Calculated properties

Au2HgSnS2Te2 in Fmm2 by PBEsol+D3(BJ) -> formation energy -0.06 eV/atom
Ru₃Ir₂Ni₂ in R-3m, rhombohedral by MACE-MPA-0 (machine-learned potential) -> formation energy 0.11 eV/atom
CaCu3Si2 in P6/mmm by HSE06 (remark: doubtful: it includes the strain energy of another functional's geometry) -> formation energy -0.17 eV/atom
FrRb₂NbTe₄ in I-42m, tetragonal by PBEsol -> formation energy -0.71 eV/atom
NbSnS2Se2 in C2/m by rVV10 -> formation energy -0.65 eV/atom
Na₃SbS₄ in I-43m, cubic by r2SCAN -> formation energy -0.95 eV/atom
AgSn₂Bi in P2₁/m, monoclinic by PET-OMat-S (machine-learned potential) -> formation energy 0.05 eV/atom
AuIn₂Bi in R3m, rhombohedral by SevenNet-0 (machine-learned potential) -> formation energy -0.09 eV/atom
Ti5Pb in Cmmm by HSE06 -> formation energy -0.07 eV/atom
Nb₆C in P-31m, trigonal by MS-PBEl -> formation energy 0.00 eV/atom
In₂Te₂ClBr in Cm, monoclinic by rVV10 -> formation energy -0.65 eV/atom
Cs₃InF₆ in I4/mmm, tetragonal by SevenNet-l3i5+D3(BJ) (machine-learned potential) -> formation energy -2.77 eV/atom